Within DFT-PBEsol, BaSbO2Cl (Cmcm) is found to have a direction-averaged optical dielectric constant of 4.198 and an isotropically averaged refractive index n(λ → ∞) of 2.049.
AgCl₆InRb₂ double perovskite (Fm-3m) was studied in DFT-PBE (remark: doubtful), where its direction-averaged optical dielectric constant equals 3.556 and its isotropically averaged refractive index n(λ → ∞) equals 1.886.
Within DFT-PBE, Mg2STe (P-6m2) (remark: doubtful) is found to have a direction-averaged optical dielectric constant of 7.202 and an isotropically averaged refractive index n(λ → ∞) of 2.684.
H₆Na₂O₁₀SSe (P1) was studied in DFT-PBEsol, where its direction-averaged optical dielectric constant equals 2.334 and its isotropically averaged refractive index n(λ → ∞) equals 1.528.
Within PBE+D3(BJ), HfTiN2Br2 (Pmm2) (remark: doubtful) is found to have a direction-averaged optical dielectric constant of 7.328 and an isotropically averaged refractive index n(λ → ∞) of 2.707.
LuO₆ScY₂ (Cm) was studied in DFT-r2SCAN, where its direction-averaged optical dielectric constant equals 3.937 and its isotropically averaged refractive index n(λ → ∞) equals 1.984.
Within DFT-PBEsol, B₃Ca₂LiMg₂N₆ (Fmmm) is found to have a direction-averaged optical dielectric constant of 4.672 and an isotropically averaged refractive index n(λ → ∞) of 2.162.
ordered Cs₀.₅Rb₀.₅SrCl₃ (Amm2) was studied in DFT-PBE, where its direction-averaged optical dielectric constant equals 2.559 and its isotropically averaged refractive index n(λ → ∞) equals 1.600.